Calculated properties

With LAK on r2SCAN geometries, we obtain for an O atom (bonded to 3 In; 3.37 Å from the defect) at an O vacancy (charge 0; the missing O was bonded to 2 In and 2 Zn; nearest metals In at 1.4 Å, Zn at 1.8 Å, Zn at 2.6 Å, In at 2.6 Å and Zn at 3.1 Å) in amorphous 5:1:3 indium-gallium-zinc oxide (remark: such values missed their lab check; a learned potential made the glass; the sign means little, as η is near 1) an electric quadrupole coupling constant C_Q of the O-17 nucleus of -3.77 MHz. With RPBE//rev-vdW-DF2, we obtain for the CHCO + O → CCO + OH reaction with all species adsorbed on Cu(111) a reaction barrier referenced to the separately adsorbed reactants of 0.53 eV.